ωB97M-V/SMD//B3LYP-D4 with no outer waters run on aqueous conversion of [Bi(C2O4)(H2O)6]⁺ (square antiprismatic, singlet, ligand bound by 2 carboxyl O) to [Bi(C2O4)(H2O)4]⁺ (octahedral, singlet, ligand bound by 2 carboxyl O), balanced by liquid water; ligand, in any protonation state: oxalate (remark: not checked against measurements) finished: standard free energy change ΔG° at 25 °C = -3.4 kJ/mol
r²SCAN run on amorphous InGaZnO4 generated with a cooling rate of 270 K/ps, In atom (bonded to 5 O at 2.03 to 2.20 Å) (the lower in coupling of 2 such), quenched sample no. 3, free of defects (remark: such values missed their lab check, which had only other elements; a learned potential made the glass) finished: QCC C_Q for In-115 = -215 MHz, electric-field-gradient (EFG) asymmetry η = 0.80
optB88-vdW//rev-vdW-DF2 run on reaction 8/3 Ti(CH3)Cl3(g) + 10/3 Al(CH3)3(g) → TiAl2(s) + 5/3 TiCl4(g) + 4/3 Al(CH3)2Cl(g) + 10 CH3(g) (remark: this method missed its lab check, putting depositions too far uphill) finished: ZPE-uncorrected reaction energy (electronic energies only) = 16.64 eV, reaction free energy ΔG(T = 200 °C, pi = 1 bar for each gas) = 11.57 eV, reaction free energy ΔG(T = 300 °C, pi = 1 bar for each gas) = 10.67 eV, reaction free energy ΔG(T = 400 °C, pi = 1 bar for each gas) = 9.80 eV
transition-state theory on r²SCAN+rVV10 run on clean tungsten (110) surface, (cyclopentadienyl)trimethoxohafnium adsorbed on a full inhibitor layer of acetic acid (bound by AcOH → C2H3O2* + ½ H2; 7.4 per nm²), less one molecule per cell,, A = 1.48 nm², P = 10 Pa (remark: not checked against measurements; with estimated vibrations) finished: log10(θ) at adsorption-desorption equilibrium for the intact molecule, 250 °C, reactions ignored = -11.1
ωB97M-V//ωB97X-D3(BJ) run on gas-phase dissociative ionization e⁻ + PhSH → C6H5S (SMILES [S]c1ccccc1) + H⁺ + 2 e⁻, parent molecule: benzenethiol (remark: not checked against measurements) finished: thermochemical onset at 0 K = 16.83 eV
scalar-relativistic r²SCAN run on an isolated pair of neutral H and Sc atoms, lowest electronic state found, spin-unrestricted finished: net unpaired electron count at an internuclear distance of 0.6 Å = 0.00, net unpaired electron count at an internuclear distance of 0.7 Å = 0.00, net unpaired electron count at an internuclear distance of 0.8 Å = 0.00, net unpaired electron count at an internuclear distance of 0.9 Å = 0.00, net unpaired electron count at an internuclear distance of 1 Å = 0.00, net unpaired electron count at an internuclear distance of 1.1 Å = 0.00
PBEsol run on amorphous Al2O3 with 7.2 OH/nm², band of the Al-O stretch of OH bonded to Al (mixed with the motion of the slab's own bonds; one mode per cell) at the reacting site before the step O-H* + SiMe3(NMe2) → O-SiMe3* + HNMe2, 1.1 nm² surface cell (remark: not checked against measurements; one small patch, and a learned potential made the glass) finished: absolute IR intensity A per cell (E-field perpendicular to the surface) = 29 km/mol
transition-state theory on r²SCAN+rVV10 run on glassy Hf2Si2O5N2, reaction Si-N + H2O → Si-OH + H-N of one molecule with one Si-N bond, for a single 1.69 Å bond selected for its low transition-state energy, attacked Si coordinated by 3 O and 1 N, leaving N by 1 Si and 3 Hf at 95°, 97° and 138° to that bond (remark: not checked against measurements; a learned potential made the glass; other bonds change too; the search is unsure in glasses with a metal; includes the molecule's move from another atom, where it may react more easily; the attacked bond doesn't fully break; no tunnelling or back reaction) finished: log10 of the reaction rate constant k in s⁻¹ at 400 °C, starting from the molecular precursor state beside the bond = 7.5, log10 of the reaction rate constant k in s⁻¹ at 900 °C, starting from the molecular precursor state beside the bond = 9.7
r²SCAN run on non-crystalline Ga2O3, Ga atom (bonded to 4 O; to 5 O without the defect; 2.48 Å from the defect) at an O vacancy (charge 0; the missing O was bonded to 3 Ga; nearest metals Ga at 1.5 Å, Ga at 1.6 Å, Ga at 2.5 Å, Ga at 3.3 Å and Ga at 3.3 Å) (remark: not checked against measurements; a learned potential made the glass; with the core hole its sign may differ) finished: initial-state contribution to the Ga 1s binding energy shift from the average over Ga atoms in the defect-free film = 0.51 eV, Ga 1s BE shift (initial state only, same atom, defective minus pristine) = 0.20 eV
RPBE on rescaled rev-vdW-DF2 geometries run on Al/Ir-terminated IrAl(110) with one Ir atom 0.3 Å below the surface replaced by Zr (remark: the same calculation in rev-vdW-DF2 missed its lab check on pure metals) finished: substitution energy of Zr for Ir relative to bulk Zr and bulk Ir = 0.20 eV, E_seg (vs. equivalent site 4.4 Å deep, negative when this site is preferred) = -1.90 eV
B2GP-PLYP-D3(BJ)//ωB97X-D3(BJ) run on gas-phase dissociation NiH(acac) → Ni(acac) + H, acac: acetylacetonato (remark: not checked against measurements) finished: 0 K bond dissociation energy = 1.79 eV
a mean-field microkinetic model on RPBE//rev-vdW-DF2 (worse than guessing on published processes) run on thermal atomic layer deposition of Mo on Mo(110) using Mo(C6H6)(CO)3, CH3CH2I and H2, pulsed in that order, doses: 10 Pa for 2 s then 100 Pa for 10 s then 100 Pa for 10 s, with 5 s purges (remark: this model missed its lab check; the model has no sink for the precursor's carbon, so any that stays limits growth; unlimited, CVD-like growth from an endless supply of gas, with solid C favoured; the precursor alone deposits more if its residues can form a compound) finished: net growth per cycle of molybdenum at a deposition temperature of 300 °C = 0.38 atoms/nm²